Computed values

Calculations on AgCu$_{2}$GaTe$_{4}$ (Amm2) with r²SCAN yield a V/N of 27.6 Å³ per atom.

With BLYP, we obtain for LiTiIrSn (F-43m) a V/N of 16.5 Å³ per atom.